Calculated properties

Calculations on iron replacing gallium complexed with a lithium interstitial in monoclinic Ga2O3 (charge +1, spin 5/2, on the Ga site with 6 O at a mean 2.00 Å, about C1 symmetry, nucleus: Fe with 6 O at 1.94 to 2.15 Å, part of the defect and with the most spin) with DD-PBE0 on HSE06 geometries yield an atomic spin population (Voronoi partitioning) of 4.330 electrons. With r2SCAN on HSE06 geometries, we obtain for Zr on Hf's site next to a vacancy of O in HfO2 (space group Pca21) (charge +1, spin 1/2, on the O site with 3 Hf at a mean 2.10 Å, about C1 symmetry, nucleus: Hf with 6 O at 2.01 to 2.22 Å, 3.92 Å from the atom with the most spin) (remark: the electron may be partly the host's own) an atomic spin population (Voronoi partitioning) of 0.136 electrons. Calculations on lanthanum replacing zirconium complexed with silicon replacing zirconium in monoclinic ZrO2 (charge 0, spin 1/2, about C1 symmetry, nucleus: Si with 4 O at 1.63 to 1.69 Å, part of the defect, 3.07 Å from the atom with the most spin) with r2SCAN on HSE06 geometries (remark: a lower, rearranged state exists) yield an atomic spin population (Voronoi partitioning) of -0.002 electrons. Calculations on a gold substitutional complexed with a gallium substitutional in diamond cubic Si (space group Fd-3m, cubic) (charge +1, spin 1/2, about Cs symmetry, nucleus: Ga with 3 Si at 2.39 to 2.40 Å and 1 Au at 2.64 Å, part of the defect, 4.08 Å from the atom with the most spin) with r2SCAN on HSE06 geometries yield an atomic spin population (Voronoi partitioning) of 0.013 electrons. With PBEsol on HSE06 geometries, we obtain for S on C's site next to a vacancy of Si in 4H-SiC (space group P63mc) (4H polytype, charge 0, spin 1, on the hexagonal site of C and the hexagonal site of Si, about Cs symmetry, nucleus: Si with 4 C at 1.82 to 1.92 Å, 3.69 Å from the atom with the most spin, mean of 2 alike) an atomic spin population (Voronoi partitioning) of 0.013 electrons. Calculations on rhodium replacing silicon in beta-Si3N4 (space group P63/m, hexagonal) (charge 0, spin 1/2, about Cs symmetry, nucleus: Si with 4 N at 1.71 to 1.72 Å, 3.11 Å from the atom with the most spin) with r2SCAN on HSE06 geometries yield an atomic spin population (Voronoi partitioning) of 0.006 electrons. With PBEsol on HSE06 geometries, we obtain for cobalt replacing lanthanum in hexagonal La2O3 (charge +1, spin 5/2, about C3v symmetry, nucleus: Co with 4 O at 1.79 to 1.84 Å, part of the defect and with the most spin) an atomic spin population (Voronoi partitioning) of 3.001 electrons. With HSE06, we obtain for phosphorus replacing silicon complexed with titanium replacing hafnium in hafnon (HfSiO4) (charge 0, spin 1/2, about C2v symmetry, nucleus: P with 4 O at 1.52 to 1.56 Å, part of the defect, 3.22 Å from the atom with the most spin) an atomic spin population (Voronoi partitioning) of 0.001 electrons and an atomic p spin population ρp (PAW sphere) of 0.001 electrons. With r2SCAN on HSE06 geometries, we obtain for B on C's site next to N on C's site in C (space group Fd-3m) (charge -1, spin 1/2, about Cs symmetry, nucleus: C with 4 C at 1.53 to 1.54 Å, 3.74 Å from the atom with the most spin, mean of 2 alike) an atomic spin population (Voronoi partitioning) of 0.010 electrons. With r2SCAN on HSE06 geometries, we obtain for manganese replacing gallium complexed with a nitrogen vacancy defect in wurtzite GaN (space group P63mc, hexagonal) (charge 0, spin 5/2, about Cs symmetry, nucleus: Mn with 3 N at 2.06 Å, part of the defect and with the most spin) an atomic spin population (Voronoi partitioning) of 4.465 electrons. Calculations on germanium replacing yttrium complexed with an oxygen vacancy defect in cubic Y2O3 (space group Ia-3, cubic) (charge 0, spin 1/2, on the Y site with 6 O at a mean 2.28 Å, about C1 symmetry, nucleus: Y with 5 O at 2.21 to 2.30 Å, 3.79 Å from the atom with the most spin) with r2SCAN on HSE06 geometries (remark: this charge is never the stable one) yield an atomic spin population (Voronoi partitioning) of 0.153 electrons. With DD-PBE0 on HSE06 geometries, we obtain for gold replacing gallium in zinc-blende GaP (charge -1, spin 1/2, about Cs symmetry, nucleus: Au with 4 P at 2.40 to 2.42 Å, part of the defect, 2.42 Å from the atom with the most spin) an atomic spin population (Voronoi partitioning) of 0.213 electrons. With PBEsol on HSE06 geometries, we obtain for niobium replacing silicon in zinc-blende Si0.5Ge0.5 (space group F-43m, cubic) (an ordered alloy, charge 0, spin 1/2, about D2d symmetry, nucleus: Si with 4 Ge at 2.39 to 2.40 Å, 3.97 Å from the atom with the most spin, mean of 8 alike) an atomic spin population (Voronoi partitioning) of 0.012 electrons. With PBEsol on HSE06 geometries, we obtain for N on O's site next to interstitial Cu in alpha-Al2O3 (space group R-3c) (charge +1, spin 1/2, about C1 symmetry, nucleus: Cu with 1 N at 1.90 Å, 5 O at 1.96 to 2.05 Å and 2 Al at 2.22 to 2.25 Å, part of the defect and with the most spin) an atomic spin population (Voronoi partitioning) of 0.500 electrons. Calculations on Re on Si's site in alpha-quartz SiO2 (space group P3221) (charge +1, spin 1, about C2 symmetry, nucleus: Si with 4 O at 1.59 to 1.66 Å, 3.24 Å from the atom with the most spin, mean of 2 alike) with DD-PBE0 on HSE06 geometries yield an atomic spin population (Voronoi partitioning) of 0.007 electrons. With r2SCAN on HSE06 geometries, we obtain for Al on Si's site next to B on Si's site in Si2N2O (space group Cmc21) (charge +1, spin 3/2, about C1 symmetry, nucleus: Si with 1 O at 1.61 Å and 3 N at 1.69 to 1.78 Å, 1.78 Å from the atom with the most spin) an atomic spin population (Voronoi partitioning) of -0.005 electrons. Calculations on W on Al's site in wurtzite AlN (space group P63mc) (charge +1, spin 1, about C3v symmetry, nucleus: W with 5 N at 1.97 to 2.72 Å, part of the defect and with the most spin) with HSE06 yield an atomic spin population (Voronoi partitioning) of 1.452 electrons, a net s-electron spin within the atom's projector augmented-wave sphere of 0.091 electrons, an atomic p spin population ρp (PAW sphere) of 0.001 electrons and a d-projected spin magnetization within the atom's PAW sphere of 1.342 electrons. Calculations on Al on Zr's site next to F on O's site in HfZrO4 (space group Pc) (polar orthorhombic phase, Hf and Zr in alternate (001) planes, charge -1, spin 1/2, on the O site with 1 Hf and 2 Zr at a mean 2.11 Å, about C1 symmetry, nucleus: Zr with 6 O at 2.08 to 2.44 Å and 1 F at 2.47 Å, with the most spin) with DD-PBE0 on HSE06 geometries yield an atomic spin population (Voronoi partitioning) of 0.443 electrons. With HSE06, we obtain for gold replacing indium in zinc-blende InP (space group F-43m, cubic) (charge +1, spin 3/2, about Td symmetry, nucleus: Au with 4 P at 2.45 to 2.46 Å, part of the defect and with the most spin) (remark: the ground state is unsure) an atomic spin population (Voronoi partitioning) of 0.467 electrons, a net s-electron spin within the atom's projector augmented-wave sphere of -0.019 electrons, an atomic p spin population ρp (PAW sphere) of 0.111 electrons and a d-projected spin magnetization within the atom's PAW sphere of 0.299 electrons. With DD-PBE0 on HSE06 geometries, we obtain for a zinc interstitial in Ge-I (at the measured lattice, charge +1, spin 1/2, about Td symmetry, nucleus: Ge with 4 Ge at 2.45 to 2.51 Å and 1 Zn at 2.87 Å, 2.87 Å from the atom with the most spin, mean of 6 alike) (remark: probably depends on the cell's size) an atomic spin population (Voronoi partitioning) of 0.011 electrons. Calculations on indium replacing tin complexed with indium replacing tin in cassiterite (SnO2) (charge -1, spin 1/2, about Cs symmetry, nucleus: Sn with 6 O at 2.04 to 2.07 Å, 4.89 Å from the atom with the most spin, mean of 2 alike) with HSE06 yield an atomic spin population (Voronoi partitioning) of 0.000 electrons. Calculations on cobalt replacing titanium in rutile TiO2 (charge -1, spin 2, about D2h symmetry, nucleus: Ti with 6 O at 1.90 to 1.99 Å, 2.93 Å from the atom with the most spin, mean of 2 alike) with PBEsol on HSE06 geometries (remark: the ground state is unsure) yield an atomic spin population (Voronoi partitioning) of 0.003 electrons. With r2SCAN on HSE06 geometries, we obtain for Hf on In's site next to a vacancy of In in bixbyite In2O3 (space group Ia-3) (charge -1, spin 1/2, on the In site with 6 O at a mean 2.18 Å and the In site with 6 O at a mean 2.19 Å, about C1 symmetry, nucleus: Hf with 6 O at 1.97 to 2.24 Å, part of the defect, 5.39 Å from the atom with the most spin) (remark: this charge is never the stable one) an atomic spin population (Voronoi partitioning) of 0.000 electrons.